At the PBEsol level, MgAg2Al2 (C2/m) shows a lowest optical phonon at the zone centre (negative if imaginary) of 69.08 cm⁻¹.
According to r2SCAN, CuAl3As2Se2 (P-4m2) (remark: doubtful) has an electron effective mass of 0.44 m_e.
According to r2SCAN+D3(BJ), silicon ditelluride (Ibam) (under 6 GPa) (remark: without LO-TO splitting) has a highest zone-center phonon of 404 cm-1.
At the HSE03 level, C54 titanium digermanide (Fddd) (+0.5% biaxial strain parallel to (001)) shows a lowest optical phonon at the zone centre (negative if imaginary) of 92.27 cm⁻¹.
According to AM05, ordered Mg0.2Cd0.8Te (I-4m2) (remark: without LO-TO splitting) has a highest zone-center phonon of 274 cm-1.
According to LDA, Rb2CdZnP2 (P-6m2) has a volume of 26.3 Å³/atom.
At the PBEsol level, Sr4PBiO (I4mm) (remark: doubtful) shows a static dielectric constant of 25.6.
At the HSE03+SOC level, Hf2NbN3 (Immm) shows a volume of 11.3 Å³/atom.
At the HSE06 level, ordered RbCl0.25Br0.75 (Pm-3m) (under uniaxial strain of -1.2% in the [110] direction) shows a density of 3.126 g/cm³, a mean distance to the nearest neighbour of 3.444 Å, a shortest distance from Cl to its first shell of neighbours of 3.444 Å, a longest distance from Cl to its first shell of neighbours of 3.455 Å and a mean transverse strain of 0.382 %.
At the optB88-vdW level, RbBaP (P6_3/mmc) shows a calculated smallest direct gap of 0.943 eV.
At the BLYP level, ScInS2 (R3m) (-3.6% biaxial strain parallel to (0001)) shows an energy relative to the unstrained cell of 21.14 meV/atom and a mean in-plane stress, positive in tension of -3.986 GPa.
According to PET-OMAD-S (machine-learned potential), HfRuIrAl (F-43m) has a longitudinal speed of sound in a polycrystal of 5.184 km/s, a transverse speed of sound in a polycrystal of 2.880 km/s and an elastic Debye temperature of 386.9 K.